DFT results

| formula | space group | case | functional | work function [eV] |
|---|---|---|---|---|
| LaFeRhGe<sub>2</sub> | I-4m2, tetragonal | (103) slab, terminated by a half layer of Fe over Ge | r²SCAN | 3.80 |
| Ta<sub>3</sub>Al<sub>2</sub>C | P4<sub>1</sub>32, cubic | (100) slab, terminated by TaC over Al | r²SCAN | 4.22 |
| Cu<sub>2</sub>CdSnTeSe<sub>3</sub> | Cm, monoclinic | (20-1) slab, terminated by Cu<sub>2</sub>TeSe over CdSe<sub>2</sub> | r²SCAN+rVV10 | 5.49 |
| antiperovskite Fe<sub>3</sub>RhN | - | (110) slab, terminated by a half layer of Fe over FeRhN | r²SCAN | 4.25 |
| L12 VRh<sub>3</sub> | - | (110) slab, terminated by VRh over 2 Rh | r²SCAN | 4.22 |
| CaMn<sub>4</sub>Al<sub>8</sub> | I4/mmm, tetragonal | (101) slab, terminated by CaMn<sub>2</sub>Al<sub>2</sub> over Al | r²SCAN | 3.73 |
| Ni2CuZn3 | P4/mmm | (100) surface, ending in Ni2Cu over 3 Zn | r²SCAN | 4.38 |
| Ca3PtSi3 | C2/m | (001) surface, ending in Ca over Pt | r²SCAN | 2.47 |